DFT results

Zn2AlIn2MnS8 (C2/m) by PBEsol => electronic DOS in a window of about ±0.4 eV centered on the Fermi energy 0.204 states/eV per atom, near-E<sub>F</sub> spin polarization 28.72 %, max. atomic spin moment m<sub>s</sub> 3.536 μB, mixing enthalpy with respect to R-3m Zn<sub>2</sub>In<sub>3</sub>MnS<sub>8</sub> and R-3m Zn<sub>2</sub>Al<sub>3</sub>MnS<sub>8</sub> 12.21 meV atom⁻¹
Hf3Ta2NbN6 (P3m1), neutral Nb vacancy, 48-atom cell by r²SCAN => electronic DOS in a window of about ±0.4 eV centered on the Fermi energy 0.253 states/eV per atom
MnFeIrAl (R3m), Co substituting for Ir, 1 in 8 by r²SCAN (remark: doubtful: the cell isn't fully relaxed) => electronic DOS in a window of about ±0.4 eV centered on the Fermi energy 0.639 states/eV per atom, near-E<sub>F</sub> spin polarization -24.72 %, net spin magnetisation per cell 17.68 μB, max. atomic spin moment m<sub>s</sub> 3.654 μB
Hf<sub>3</sub>ScTe<sub>8</sub> (C2/m) by rVV10 => electronic DOS in a window of about ±0.4 eV centered on the Fermi energy 0.291 states/eV per atom
IrV<sub>7</sub> (I4/mmm), molybdenum atom occupying a vanadium lattice site (site 2 of 3), 1 in every 28 substituted by HISS => electronic DOS in a window of about ±0.4 eV centered on the Fermi energy 0.696 states/eV per atom
Ti2PtPd (Cmmm), Cd substituting for Pd, 1 in 8 by PBEsol => electronic DOS in a window of about ±0.4 eV centered on the Fermi energy 1.061 states/eV per atom
Co<sub>2</sub>Fe (R3m), iridium atom occupying a cobalt lattice site (16-fold site), 1 in every 16 substituted by mBEEF => electronic DOS in a window of about ±0.4 eV centered on the Fermi energy 0.699 states/eV per atom, near-E<sub>F</sub> spin polarization -61.33 %, net spin magnetisation per cell 49.83 μB, max. atomic spin moment m<sub>s</sub> 3.062 μB
WNbTiN<sub>3</sub> (P3m1), neutral titanium-on-tungsten antisite, 24-atom supercell by PBEsol => electronic DOS in a window of about ±0.4 eV centered on the Fermi energy 0.327 states/eV per atom
Al<sub>6</sub>AgNiTi<sub>4</sub> (Imm2), neutral oxygen in an interstitial position, 24-atom supercell by LDA => electronic DOS in a window of about ±0.4 eV centered on the Fermi energy 0.595 states/eV per atom
MnYSi (Pnma), neutral silicon-on-manganese antisite, 24-atom supercell by r²SCAN => electronic DOS in a window of about ±0.4 eV centered on the Fermi energy 0.563 states/eV per atom, near-E<sub>F</sub> spin polarization -6.09 %, net spin magnetisation per cell 3.216 μB, max. atomic spin moment m<sub>s</sub> 3.760 μB
La<sub>4</sub>Sb<sub>3</sub>O<sub>4</sub> (C2) by HSE12s => electronic DOS in a window of about ±0.4 eV centered on the Fermi energy 0.138 states/eV per atom
InGa2N2As (Imm2) by HSE06 => electronic DOS in a window of about ±0.4 eV centered on the Fermi energy 0.070 states/eV per atom
NbW2SnS8 (P3m1), neutral S vacancy (site 1 of 8), 36-atom cell by r2SCAN+rVV10 => electronic DOS in a window of about ±0.4 eV centered on the Fermi energy 0.259 states/eV per atom
In2GeSTe2 (P3m1), neutral Te vacancy (next to 6 In), 24-atom cell by PBEsol => electronic DOS in a window of about ±0.4 eV centered on the Fermi energy 0.353 states/eV per atom
BaMgCu2 (P63/mmc), Mn substituting for Cu, 1 in 16 by PBEsol => electronic DOS in a window of about ±0.4 eV centered on the Fermi energy 0.583 states/eV per atom, near-E<sub>F</sub> spin polarization -12.11 %, max. atomic spin moment m<sub>s</sub> 3.755 μB
Ca6ZnGa (I4/mmm), neutral Ga-on-Zn antisite, 32-atom cell by HSE12s => electronic DOS in a window of about ±0.4 eV centered on the Fermi energy 0.630 states/eV per atom